Computed values

| compound | case | theory | remark | result |
|---|---|---|---|---|
| Zn_6 cluster on 1L-WSe2 | lowest form found, unreacted with the surface | PBEsol | the same calculation in r2SCAN+rVV10 missed its lab check; a larger cell may hold a lower, longer shape | binding energy per atom against isolated adatoms (positive if bound) 0.42 eV; energy to detach one atom as an isolated adatom 0.77 eV; energy per atom relative to the bulk metal 1.02 eV; binding energy per atom against free atoms (positive if bound) 0.56 eV; energy to split into adsorbed clusters of 4 and 2 atoms 0.91 eV; energy to split into adsorbed clusters of 3 and 3 atoms 0.84 eV |
| In_5 supported on single-layer h-BN | lowest form found, unreacted with the surface | PBEsol | the same calculation in r2SCAN+rVV10 missed its lab check | binding energy per atom against isolated adatoms (positive if bound) 1.35 eV; energy to detach one atom as an isolated adatom 1.83 eV; binding energy per atom against free atoms (positive if bound) 1.57 eV; energy to split into adsorbed clusters of 3 and 2 atoms 2.49 eV |
| clean distorted cubic TaN(100) surface with an adsorbed Sb_5 cluster | lowest form found, unreacted with the surface | RPBE | the same calculation in r2SCAN+rVV10 missed its lab check; a larger cell may hold a lower, longer shape; a soft, vacancy-free slab, unlike the real crystal | binding energy per atom against isolated adatoms (positive if bound) 0.56 eV; energy to detach one atom as an isolated adatom 0.29 eV; binding energy per atom against free atoms (positive if bound) 2.76 eV; energy to split into adsorbed clusters of 3 and 2 atoms 0.21 eV |
| Mo_2 cluster on the clean RuO2(110) surface | lowest form found, unreacted with the surface | r2SCAN+rVV10 | this method missed its lab check; a much lower form may have been missed; rests on an intact structure that is metastable against reacting with the surface; the slab's magnetism may be an artefact; a cluster changed between flat and heaped in this method | binding energy per atom against isolated adatoms (positive if bound) 0.80 eV; energy to detach one atom as an isolated adatom 1.60 eV; energy per atom relative to the bulk metal 0.90 eV; binding energy per atom against free atoms (positive if bound) 5.09 eV |
| 2-atom silver cluster adsorbed on the hydrogen-passivated 4H-SiC(0001) surface (one H per outermost Si) | lowest form found, unreacted with the surface | rev-vdW-DF2 | the same calculation in r2SCAN+rVV10 missed its lab check | binding energy per atom against isolated adatoms (positive if bound) 0.87 eV; energy to detach one atom as an isolated adatom 1.73 eV; energy per atom relative to the bulk metal 1.65 eV; binding energy per atom against free atoms (positive if bound) 1.12 eV |
| Al_3 cluster on the clean ZrN(100) surface | lowest form found, unreacted with the surface | PBEsol | the same calculation in r2SCAN+rVV10 missed its lab check | binding energy per atom against isolated adatoms (positive if bound) 0.28 eV; energy to detach one atom as an isolated adatom 0.29 eV; energy per atom relative to the bulk metal 0.16 eV; binding energy per atom against free atoms (positive if bound) 3.65 eV |
| 2-atom platinum cluster on the (110) surface of tungsten | lowest form found, unreacted with the surface | RPBE | the same calculation in r2SCAN+rVV10 missed its lab check | binding energy per atom against isolated adatoms (positive if bound) -0.01 eV; energy to detach one atom as an isolated adatom -0.03 eV; energy per atom relative to the bulk metal -1.04 eV; binding energy per atom against free atoms (positive if bound) 5.87 eV |
| Mn_5 cluster on the clean AlN(10-10) surface | lowest form found, unreacted with the surface | rev-vdW-DF2 | the same calculation in r2SCAN+rVV10 missed its lab check | binding energy per atom against isolated adatoms (positive if bound) 0.60 eV; energy to detach one atom as an isolated adatom 1.25 eV; binding energy per atom against free atoms (positive if bound) 2.70 eV; energy to split into adsorbed clusters of 3 and 2 atoms 1.44 eV |